DFT results

When O3 Pd1 Te1 (space group P2₁/m) ((001) biaxial strain, ε = +0.5%) is calculated with rVV10, the computed smallest direct gap is 0.911 eV.

We ran PET-MAD-S 1.6 (machine-learned potential) on Ac2 Br1 H2 P1 (space group P-3m1) and found that its volume is 22.4 Å³ per atom.